At the HISS level, In on Al's site near the interface of amorphous Al2O3 on amorphous InGaZn4O7 (0.3 Å into the amorphous Al2O3 from interface 2, at a site bonded to 4 O) (remark: one site in one model; shallow levels aren't counted) shows an equilibrium charge state over the entire bandgap of amorphous InGaZn4O7 of 0.00 e.

According to r2SCAN meta-GGA, interstitial Na near the a-HfO2/a-InGaZn4O7 interface (1.0 Å into the amorphous InGaZn4O7 from interface 2, bonded to 6 O + 1 Zn at charge +1) (remark: one site in one model; shallow levels aren't counted; includes a wider rearrangement of the stack; the defect moves or rebonds away from this site) has an equilibrium charge state over the entire bandgap of amorphous InGaZn4O7 of 1 e.